Crystal & Symmetry & System & Theory & Remark & Core-level Ga 2p binding-energy shift (relative to the perfect crystal) [eV] \\
\hline
InGaZnO4 & P2/m & N on O's site next to a vacancy of O, Ga and Zn ordered in rows, charge -1, on the O site with 2 Ga at 1.88 to 2.15 Å and 2 Zn at 1.97 Å and the O site with 2 Ga at 1.90 Å and 2 Zn at 1.99 to 2.34 Å, atom: Ga with 1 N at 1.86 Å and 3 O at 1.86 to 1.89 Å, 1.9 Å from the defect & HSE06 ΔSCF on r²SCAN geometries & such values missed their lab check, which had only other elements & -0.85 \\